| crystal | space group | case | observed | method | remark | result |
|---|---|---|---|---|---|---|
| BiSbTe3 | R3m | two-dimensional (2D) nanosheet, 1L nanosheet | - | PET-OMAD-S+D3(BJ) (machine-learned potential) | - | formation energy 0.0 eV per atom |
| AlAgPtCo | F-43m | - | - | DFT (PBEsol) | doubtful | density of states within about 0.2 eV of the Fermi level 0.882 states/eV per atom; largest spin moment on one atom 0.859 μB |
| Ge2SbBiSe5 | P3m1 | two-dimensional (2D) nanosheet, 1L nanosheet | - | rev-vdW-DF2 | doubtful | ionization energy 5.6 eV |
| Mg2ZnO3 | P-3m1 | under +3% of biaxial strain in the (0001) plane ({111} on the underlying cubic axes) | - | DFT (PBEsol) | - | lattice constant a 3.086 Å; lattice constant c 7.193 Å |
| wurtzite zinc selenide(10-10) surface | P6_3mc | thickness t = 7.0 Å | ZnSe (F-43m): ionisation energy 6.7 eV (approximate) | DFT (PBE) | - | ionization energy 5.7 eV |
| Ge3C(10-10) surface | P6_3mc | thickness t = 15.6 Å | - | DFT (PBEsol) | doubtful: the reference from which the result counts may be unsound | surface energy 0.3 J/m² |
| Sb2BiBrI2 | P2_1 | - | - | PBE+D3(BJ) | - | calculated gap between filled and empty levels 0.000 eV |
| ordered Ta0.5Nb1.5VC3 | C2/m | - | - | r2SCAN meta-GGA | - | density of states within about 0.4 eV of the Fermi level 0.394 states/eV per atom |
| SnMn3(0001) surface | P6_3/mmc | thickness t = 8.5 Å | - | MACE-MPA-0 (machine-learned potential) | - | surface energy 1.2 J/m² |
| zirconium disilicide(110) surface | Fddd | thickness t = 8.8 Å | - | r2SCAN meta-GGA | - | surface energy 2.0 J/m² |
| Ga2In5Sb7 | R3m | - | - | SevenNet-0 (machine-learned potential) | - | elastic constant C44 11.99 GPa; Poisson's ratio (Hill average) 0.345; Vickers hardness (empirical estimate) 1.918 GPa |
| TiSiC2 | P3m1 | - | - | DFT (PBEsol) | - | lattice constant a 3.171 Å; lattice constant c 15.96 Å |